Computed values

interstitial H near the Al2O3/Ge(001) interface (0.7 Å into the amorphous Al2O3 from interface 1, the upper (001) face of Ge against Al2O3, bonded to 1 O at charge +1, bonded to 1 O at charge -1) was studied in HSE06 (remark: one site in one model; includes a wider rearrangement of the stack; the H stays a proton, with its electrons on the stack's own atoms; its depth differs with its charge; this method missed its lab check), where its +1/-1 trap level above the germanium valence band edge equals 0.40 eV, its energy from the +1/-1 defect level up to the conduction band minimum of germanium equals 0.27 eV, its (+1/-1) charge transition level above the VBM of amorphous Al2O3 equals 2.68 eV and its (+1/-1) charge transition level below the CBM of amorphous Al2O3 equals 2.76 eV.
Within TASK, interstitial O near the GeO2/Ge(001) interface (0.6 Å into the amorphous GeO2 from interface 1, bonded to 2 Ge at charge 0, bonded to 2 Ge at charge -2) (remark: one site in one model; one charge is only metastable; the defect moves or rebonds away from this site; the same calculation in HSE06 missed its lab check) is found to have a 0/-2 trap level above the germanium valence band edge of 0.99 eV.